DFT results

Calculations on an O atom (bonded to 2 In and 1 Ga; 3.30 Å from the defect) at an O vacancy holding two H (charge +2; as one H on metal and a hydroxyl; the missing O was bonded to 2 In, 1 Ga and 1 Zn; nearest metals Ga at 1.9 Å, In at 2.2 Å, In at 2.6 Å, Zn at 2.6 Å and Zn at 3.5 Å) in amorphous InGaZnO4 with a low mass density of 4.75 g cm⁻³ with r²SCAN (remark: such values missed their lab check; a learned potential made the glass) yield a C_Q(¹⁷O) of -5.39 MHz and an asymmetry parameter of the nuclear quadrupole interaction of 0.68.